| crystal | space group | system | theory | Bader charge of Sc (ground state) [e] |
|---|---|---|---|---|
| monoclinic HfO2 | P2_1/c, #14 | (F(O) + Sc(Hf)) complex, charge 0, on the O site with 3 Hf at 2.04 to 2.14 Å, atom: Sc with 6 O at 2.05 to 2.31 Å and 1 F at 2.19 Å, part of the defect | r2SCAN | 2.12 |